Simulation summary

amorphous SiO2 bearing 4.1 OH groups per square nanometer, C atom (in C9H24HfN3; bonded to 3 H and N; one of 3 alike) of the adsorbed product of the step O-H* + Hf(NEtMe)4 → O-Hf(NEtMe)3* + HNEtMe, at a coverage of 0.69/nm² | HSE06 ΔSCF on r2SCAN+rVV10 geometries (remark: its lab check passed, but had no case like this; one small patch, and a learned potential made the glass; the surface is metastable, as it has a lower form; the product may have lower forms) | C 1s binding energy (referenced to the vacuum level of the adsorbate-free surface, calibrated to one measured line) 291.15 eV
amorphous HfO2 bearing 6.7 OH groups per square nanometer, C atom (bonded to H, O and C, and to O of the surface) of intact adsorbed butanal, at a coverage of 0.84/nm² | PBEsol ΔSCF on r2SCAN+rVV10 geometries (remark: its lab check passed, but had no case like this; one small patch, and a learned potential made the glass; a bond of the surface opens) | C 1s binding energy (referenced to the vacuum level of the adsorbate-free surface, calibrated to one measured line) 292.24 eV
hydroxylated α-Al2O3(0001), with 15.3 bridging OH per nm², C atom (in C10H14IrO4; bonded to O and 2 C; C-O 1.28 Å, C-C 1.40 to 1.50 Å; one of 2 alike) of the adsorbed product of the step O-H* + Ir(acac)3 → O-Ir(acac)2* + Hacac, coverage 0.73 per nm² | r2SCAN ΔSCF on r2SCAN+rVV10 geometries (remark: its lab check passed, but had no case like this; the product may have lower forms; less sure, as electrons probably drifted into a level that the hole pulls down) | C 1s binding energy (referenced to the vacuum level of the adsorbate-free surface, calibrated to one measured line) 290.82 eV
Ru(0001), with a quarter layer of O in hcp hollows (2×2), C atom (in C6H18N3Sn; bonded to 3 H and N; C-N 1.47 Å; one of 5 alike) of reacted Sn(NMe2)4 (split into C6H18N3Sn (on Ru) and C2H6N (on Ru)), coverage 0.99 per nm² | RPBE ΔSCF on r2SCAN+rVV10 geometries (remark: its lab check passed, but had no case like this; other products may be lower) | binding energy Eb of the carbon 1s level with respect to the Fermi energy after calibration to one experimental line 284.91 eV